O interstitial defect in a low-density amorphous InGaZnO4 network (5.24 g cm⁻³), site of a peroxide dumbbell at defect charge 0, one O lying 1.94 and 1.97 Å from two Ga atoms, its partner 1.97 Å from Zn and 2.34 Å from In by HSE06 (relaxed in HSE06) (remark: a learned potential made the glass; not checked against measurements, and a related check on crystals missed; one site in one model; includes a lasting rearrangement of the glass) → effective electron correlation energy (U) -0.24 eV
nitrogen vacancy near the Si2N2O/Si(001) interface, layer: amorphous Si2N2O, distance from interface 2: 4.6 Å, bonded atoms: 3 Si by HSE06 (remark: one site in one model; this method missed its lab check) → defect effective U parameter centered on charge state 0 -1.08 eV
O interstitial in amorphous In-Ga-Zn-O (In:Ga:Zn = 2:1:3), at a site where it rests at charge 0 as a peroxide ion, with O bonded to In at 2.16 Å, In at 2.25 Å, In at 2.29 Å, and O bonded to Zn at 2.07 Å, Zn at 2.10 Å by HISS (remark: a learned potential made the glass; not checked against measurements, and a related check on crystals missed; a single hole may be bound too weakly; one site in one model; includes a lasting rearrangement of the glass; a lower form of another sort isn't counted) → effective electron correlation energy (U) -0.95 eV
O-site N in amorphous Ga-Zn mixed oxide ([Ga]:[Zn] = 2:1), at an O site with original Ga–O bond lengths of 1.87, 1.90 and 1.94 Å by HISS (remark: a learned potential made the glass; not checked against measurements, and a related check on crystals missed; a single hole may be bound too weakly; one site in one model) → effective electron correlation energy (U) 0.74 eV